Crystal, Space group, System, Method, Remark, Result
Cd3Mg3Se2Te4, P3m1, ε_biax = -0.5% in the (0001) plane, RS-DDH, -, calculated min. direct gap 1.942 eV
Pb2ZrTiO6, Cm, -3% biaxial strain in the (010) plane, DFT-r2SCAN, -, average volume per atom 13.3 Å3/atom
YTeF, P4/nmm, -, DFT-PBEsol, -, average volume per atom 24.0 Å3/atom
Sn4Rh4CaSr, Cmmm, -, HSE12s, -, average volume per atom 21.9 Å3/atom
In4S5Te, C2/m, -, DFT-PBEsol, without LO-TO splitting, maximum zone-center phonon frequency (no LO-TO splitting) 325 cm⁻¹
ordered ZnS0.4Se0.6, R3m, -, DFT-r2SCAN, without LO-TO splitting, maximum zone-center phonon frequency (no LO-TO splitting) 331 cm⁻¹
Mg2Hg3S4Te, R3m, -, DFT-HSE06, -, average volume per atom 26.7 Å3/atom
Al3InP3Sb, P3m1, -, PET-OMat-S (machine-learned potential), -, average volume per atom 24.4 Å3/atom